Calculated properties

Cs2HgTl2Te2 (C2/m) by r2SCAN+rVV10 shifted to the HSE06 gap → direct contribution to the absorption coefficient at 589 nm 18 per μm, η_max of an ideal 0.5 μm thick solar cell (direct transitions only) 17.9 %
corkite (PbFe3(PO4)(SO4)(OH)6) by r2SCAN with spin–orbit coupling → m_orb(Fe) for M ∥ [0.54 1 0.05] 0.015 μ_B, m_orb(Fe) for M ∥ [1 −0.03 −0.06] 0.015 μ_B